Crystal; Symmetry; Case; Theory; Remark; d(P–Sb) to the closest Sb atom [Å]; P–Sb stretching force constant for the nearest Sb atom [eV/Å²]; Phosphorus–antimony separation for the 2nd through 4th closest neighboring antimony atoms [Å]; Bond-stretching force constant between phosphorus and each of its 2nd to 4th closest antimony atoms [eV/Å²]
zinc-blende GaSb; F-43m; P on Ga's site, neutral; r2SCAN; rough, as its electronic state depends on the k-points; 2.67; 4.0; 2.72; 2.7